Calculated properties

PBE gives the (1 0 0) FeAlF5 surface [Immm] (7.2 Å film) a valence band maximum below the vacuum level of 4.70 eV.
r²SCAN+SOC gives the (11-20) ZrWC2 surface [P-6m2] (4.6 Å film) (remark: doubtful: it includes the strain energy of another functional's geometry) a surface formation energy of 3.30 J/m2.
CHGNet 0.3.0 (machine-learned potential) predicts that In4SbAs3 [P-43m] has a cell volume per atom of 31.2 Å^3/atom.
MS2 gives a sheet of TaS2 [R-3m] (1 layer) (remark: doubtful: it includes the strain energy of another functional's geometry) a ΔHf of -1.06 eV per atom.
In experiments on TaC (phase not stated), the mean surface energy is 1.29 J/m² (1373 K). revPBE gives the (0 0 1) rock salt tantalum carbide surface [Fm-3m] (4.4 Å film) (remark: doubtful: it includes the strain energy of another functional's geometry) a surface formation energy of 1.67 J/m2.
LDA predicts that the (11-20) GaAlNAs surface [P3m1] (3.5 Å film) has a conduction band minimum below the vacuum level of 3.30 eV.
r²SCAN predicts that Zn substituting for Al (site 1 of 3) in MoAl5 [P6322] (1 in 30) has a ΔE_sub of 0.35 eV.
PBEsol predicts that Pb substituting for Al in In2AlSb3 [P3m1] (1 in 4) (remark: doubtful: it includes the strain energy of another functional's geometry) has a ΔE_sub of 0.81 eV.
MS2 gives the I_Te defect in a sheet of tungsten ditelluride (under +2% of biaxial strain in its plane, 12.5% I) (remark: doubtful) a workfunction of 3.79 eV.
PBE gives the (0 0 1) SnBi surface [Cmce] (13.0 Å film) (remark: doubtful) an average DOS within approximately ±0.2 eV of the Fermi level of 0.487 states/eV per atom.
In the lab, bulk PbS (Fm-3m) shows a band gap of 0.41 eV (bulk). HSE06 predicts that a (0 0 1)-oriented surface of galena (lead sulfide) (18.0 Å film) has a theoretical Eg of 1.67 eV.
PBE predicts that the (0 1 0) SnGeN2 surface [Ima2] (7.8 Å film) has a conduction band minimum below the vacuum level of 3.46 eV.
MACE-MPA-0+D3(BJ) (machine-learned potential) predicts that the (0001) quartz-type germanium dioxide surface (7.6 Å film) has a surface formation energy of 1.11 J/m2.
PBEsol gives D03 triiron silicide (remark: doubtful) an average DOS within approximately ±0.2 eV of the Fermi level of 0.822 states/eV per atom and a spin polarization ratio near the Fermi energy of 2.38 %.
HSE06@PBE predicts that the (010) surface of GaAlB2N4 [Cm] (4.2 Å film) has a theoretical Eg of 2.67 eV.
PBE gives the V_Te^× defect in platinum ditelluride [P-3m1] (27-atom cell) an average DOS within approximately ±0.4 eV of the Fermi level of 0.411 states/eV per atom.
LDA gives GeBiSbTe4 [C2/m] a directionally averaged hole effective mass (harmonic mean) of 0.052 m_0.
PBE+D3(BJ) gives the (11-20) cesium oxide surface [R-3m] (8.5 Å film) (remark: doubtful: it includes the strain energy of another functional's geometry) a surface formation energy of 0.22 J/m2.
SevenNet-0 (machine-learned potential) gives the Se_S defect in sulfur [P3121] (1 in 27) a ΔE_sub of 0.03 eV.
GFN1-xTB (tight binding) predicts that W4Se7Te [P3m1] has a theoretical widest DOS gap near the Fermi level EF of 0.857 eV and a theoretical HOMO-LUMO energy gap ΔEHL of 0.857 eV.
PET-MAD-S 1.6 (machine-learned potential) gives Sc3In2N5 [Immm] a cell volume per atom of 11.8 Å^3/atom.
LDA gives Ga2SeS [P3m1] a cell volume per atom of 22.1 Å^3/atom.
PBE+D3(BJ) predicts that HfTiN2Cl2 [P21/m] has an average spacing between neighboring layers of 7.928 Å.
r²SCAN+rVV10 gives a free-standing 2D crystal of 2H-WSSe (2 layers) (remark: doubtful) a valence band maximum below the vacuum level of 4.54 eV.
SCAN predicts that Hf substituting for La in LaYAl2O6 [R32] (1 in 4) (remark: doubtful) has a M_tot per cell of 1 μ_B and a maximum atom-resolved spin moment of 0.442 μ_B.
PBE gives the (0 1 0) In2AlGaP4 surface [Cm] (8.1 Å film) a surface formation energy of 0.66 J/m2.
PBE predicts that Hf3NbN4 [Pm-3m] has a length of lattice vector a of 4.513 Å.
PBEsol gives the (10-10) KAgBr2 surface [P-3m1] (7.3 Å film) a surface formation energy of 0.13 J/m2.
PET-OMat-S (machine-learned potential) gives Sc4AlInN6 [C2/m] a ΔHf of -1.41 eV per atom.
PBEsol predicts that CoCu [R-3m] has a ΔHf of 0.15 eV per atom.
PBE+D3 gives a free-standing 2D crystal of Ga2TeSe [P63mc] (4 layers) (remark: doubtful) a valence band maximum below the vacuum level of 4.23 eV.
r²SCAN gives GaBN2 [P3m1] a length of lattice vector a of 2.885 Å and a c-axis length of 14.37 Å.